Computed values

Task: estimate the SG4 result for In9Zr2Hf (space group Fmmm).
Answer: ΔEf -0.26 eV atom⁻¹

Q: What does DFT (PBEsol) give for Fe5SiAs (space group P4/mmm)?
A: The ΔEf is -0.13 eV atom⁻¹.

Task: estimate the DFT (PBEsol) result for Sn4Co2Fe (space group I4/mmm).
Answer: DOS within ~0.2 eV of EF 0.689 states/eV per atom, spin polarization near the Fermi level -16.07 %, VRH shear modulus G 32.09 GPa, polycrystalline Young's modulus (Hill) 88.00 GPa, C11 190.1 GPa and C12 69.75 GPa

Task: estimate the DFT (LDA) result for Ni2AlCu3 (space group P3m1).
Answer: calculated Eg 0.00 eV

Q: What does RPA@r²SCAN give for yttrium sulfide (space group P-3m1) (remark: doubtful: it includes the strain energy of another functional's geometry)?
A: The ΔEf is -2.38 eV atom⁻¹.
Experiment gives Y2S3 (P21/m) a formation enthalpy of -1180 kJ/mol (298 K).

Task: estimate the PET-OMat-S (machine-learned potential) result for Sc6Pd4AlIn (space group I4/mmm).
Answer: C44 49.36 GPa, ν (Hill average) 0.332, longitudinal acoustic velocity (polycrystalline average) 4.785 km s⁻¹, transverse elastic wave velocity in the polycrystal 2.398 km s⁻¹ and Debye temperature (elastic) 298.7 K

Q: What does DFT (PBEsol) give for Al8Zr3La (space group P3m1)?
A: The calculated Eg is 0.00 eV.

Task: estimate the DFT (PBEsol) result for Sn2Pb3SeTe4 (space group I4mm) (+2.4% uniaxial strain along [100]).
Answer: average volume per atom 31.7 Å3/atom

Q: What does DFT (PBEsol) give for AlGaSc3N5 (space group R3m) (-1.5% uniaxial strain along [0001])?
A: The ΔE vs. the undeformed cell is 2.344 meV/atom and the axial stress under uniaxial loading (tensile positive) is -3.844 GPa.

Q: What does rVV10 give for Pt2TaS3Se3 (space group P3m1) (-0.8% uniaxial strain along [1-100])?
A: The average volume per atom is 21.2 Å3/atom.

Task: estimate the MS2 result for Al2CS (space group P-4m2) (+2.25% shear strain between [001] and [110]).
Answer: ΔE vs. the undeformed cell 2.028 meV/atom and τ 2.018 GPa

Q: What does hybrid DFT (HSE06) give for ordered Sc0.5Al0.5N (space group R-3m) (-1.6% uniaxial strain along [11-20])?
A: The calculated minimum direct band gap is 3.843 eV.

Q: What does DFT (LDA) give for AlGa2LuO6 (space group R-3)?
A: The ΔEf is -2.85 eV atom⁻¹.

Q: What does SevenNet-l3i5 (machine-learned potential) give for Ga6PdCe (space group P4/mmm)?
A: The ΔEf is -0.48 eV atom⁻¹.

Q: What does DFT (r2SCAN) give for RuLaNaH6 (space group F-43m) (+4.5% shear strain between [001] and [110]) (remark: without LO-TO splitting)?
A: The highest-frequency Γ mode without LO–TO splitting is 1830 cm⁻¹.

Task: estimate the PET-MAD-S 1.6 (machine-learned potential) result for Pb2Y (space group Cmcm) (+1.5% biaxial strain in the (100) plane) (remark: without LO-TO splitting).
Answer: highest-frequency Γ mode without LO–TO splitting 140 cm⁻¹